{"compound": "CdZnSeTe", "space_group": "Cc", "system": "(010) facet, 17.2 Å film", "method": "optB88-vdW", "ionization energy [eV]": 5.58}
{"compound": "ordered HgSe0.5Te0.5", "space_group": "Pmn21", "system": "(100) facet, 13.4 Å film", "method": "HSE12s", "ionization energy [eV]": 5.54}
{"compound": "CdO", "space_group": "P63/mmc", "system": "(0001) surface, 9.5 Å film", "method": "OFR2", "ionization energy [eV]": 5.21}
{"compound": "silver thioarsenate", "space_group": "Pmn21", "system": "(100) facet, 7.7 Å film", "method": "DFT (LDA)", "ionization energy [eV]": 6.05}
{"compound": "Al2Si2O7", "system": "(010) surface slab, about 12 Å thick (on the ordered crystal's own axes)", "method": "DFT-HSE06", "ionization energy [eV]": 8.77}
{"compound": "ordered Rb0.5K2.5As", "space_group": "P3m1", "system": "(11-20) facet, 11.5 Å film", "method": "DFT (LDA)", "ionization energy [eV]": 2.57}
{"compound": "TlInF3", "space_group": "C2/m", "system": "(110) surface, 16.7 Å film", "method": "vdW-DF-cx", "ionization energy [eV]": 5.72}
{"compound": "InAl3As3Sb", "space_group": "Cm", "system": "(010) facet, 6.3 Å film", "method": "mBEEF", "ionization energy [eV]": 5.61}
{"compound": "MgCd2S3", "space_group": "Cmc21", "system": "(010) surface, 10.6 Å film", "method": "DFT-PBEsol", "ionization energy [eV]": 6.16}
{"compound": "SrTcO3", "system": "(110) surface slab, about 10 Å thick (on the ordered crystal's own axes), with Se for the outermost O", "method": "DFT-HSE06", "ionization energy [eV]": 4.90}
{"compound": "BeCN2", "system": "(100) surface slab, about 9 Å thick (on the ordered crystal's own axes), with Ge for the outermost C", "method": "sX-LDA", "ionization energy [eV]": 5.25}
{"compound": "bismuth diselenide", "space_group": "C2/m", "system": "two-dimensional crystal, 3 layers", "method": "rVV10", "ionization energy [eV]": 5.00}
{"compound": "FrAuI2Cl", "space_group": "I4/mmm", "system": "(100) facet, 12.2 Å film", "method": "DFT-r2SCAN", "ionization energy [eV]": 6.06}
{"compound": "GaP", "space_group": "P42/mnm", "system": "(001) surface, 7.7 Å film", "method": "DFT-PBEsol", "ionization energy [eV]": 5.53, "measured": "GaP (F-43m): ionisation energy = 6.01 eV"}
{"compound": "lanthanum(III) selenide", "space_group": "P21/m", "system": "(001) facet, 8.4 Å film", "method": "DFT-PBEsol", "ionization energy [eV]": 3.90}
{"compound": "IrBiTe", "space_group": "P213", "system": "(001) facet, 6.5 Å film", "method": "DFT-HSE06", "ionization energy [eV]": 4.97}